First-principles data

1. Hf3PdN [Cmcm]: r2SCAN+rVV10 volume 16 Å³ per atom
2. TiGa₃ [I4/mmm]: r²SCAN phonon-limited resistivity at 300 K along the best direction 10.32 μΩ cm, ratio of the highest to the lowest resistivity by direction 2.46, phonon-limited resistivity at 77 K by Ziman's formula in r2SCAN 1.64 μΩ cm, rise of the phonon-limited resistivity with temperature at 300 K in r2SCAN 0.375 % per K, Drude lifetime of the electrons at 300 K in r2SCAN 20.4 fs, plasma energy in r2SCAN 4.31 eV
3. In₂TeBr [R-3m]: r2SCAN, for the best-conducting or the mean polarisation energy of the lowest plasmon for the best-conducting or the mean polarisation 1.33 eV
4. CsRuHgAs [Cmcm]: r²SCAN formation energy -0.4 eV per atom
5. Zr2AlC MAX phase [P63/mmc]: r²SCAN density 5.29 g/cm³, energy above competing phases 46 meV/atom, cohesive energy 6.39 eV/atom, states at Fermi level 0.29 per eV per atom; vs measured: density = 5.3 g/cm³ (theoretical density from lattice parameters)
6. Li₆NHBr₂ [Fm-3m]: r2SCAN+D4 formation energy -0.9 eV per atom
7. Th₄C₃P [Pm-3m]: linear response in PBEsol electron-phonon coupling λ 0.66
8. LiSbSe2 [Fd-3m]: r²SCAN density 5.12 g/cm³, energy above competing phases 19 meV/atom, cohesive energy 2.99 eV/atom
9. Li3N [P6/mmm], element: Li: LDA field gradient Vzz at Li -0.705 10²¹ V/m², asymmetry η of the gradient at Li 0.00, quadrupole coupling of ⁷Li 0.682 MHz, quadrupole resonance frequency of ⁷Li 0.341 MHz
10. ordered PtCd₀.₅Zn₀.₅ [P4/mmm]: PBEsol phonon-limited resistivity at 300 K 5 μΩ cm
11. Na₂LiPS₄ [I-42m]: r2SCAN+rVV10 largest coupling of a longitudinal thickness vibration 12.7 %, largest longitudinal piezoelectric strain coefficient 34.5 pC/N, largest longitudinal piezoelectric stress coefficient 0.81 C/m², largest transverse coefficient e31,f of a clamped film 1.02 C/m², largest longitudinal piezoelectric voltage coefficient 254.4 mV m/N, largest harvesting figure e31,f²/ε 9.2 GPa
12. Gd₂Mo₂C₂N [C2/m]: r²SCAN largest atomic moment 6.94 μB, magnetisation 0.00 T, size of the spin polarisation at Fermi level 0.0 %, lead of parallel spins over the best other order -4 meV per magnetic atom